First-principles data

| formula | space group | system | theory | remark | result |
|---|---|---|---|---|---|
| ZrPdSi | P-62m | - | PBEsol | - | density of states within about 0.2 eV of the Fermi level 0.427 states/eV per atom; shear modulus (Hill average) 82.66 GPa; Young's modulus (Hill average) 214.2 GPa; elastic constant C11 264.3 GPa; elastic constant C12 121.0 GPa; elastic constant C13 136.9 GPa |
| Fe4NbTi | P-3m1 | (10-10) facet, film thickness 4.0 Å | PBEsol+SOC | doubtful | density of states within about 0.2 eV of the Fermi level 1.407 states/eV per atom; largest spin moment on one atom 2.326 μB; largest orbital moment on one atom, in size 0.082 μB |
| ordered Hf0.5Zr0.5Cu3 | R-3 | (11-20) facet, film thickness 11.1 Å | r2SCAN | - | density of states within about 0.2 eV of the Fermi level 0.452 states/eV per atom |
| AlCuNiNb | F-43m | (110) facet, film thickness 4.2 Å | MGGAC | - | density of states within about 0.2 eV of the Fermi level 0.981 states/eV per atom |